Simulation summary

We ran DFT (PBE) on B4N3P (Cm) (+1.2% shear strain between [010] and [100]) and found that its harmonic average of the effective mass of holes over crystal directions is 0.357 m₀, its E_strain is 0.755 meV per atom and its shearing stress is 2.713 GPa.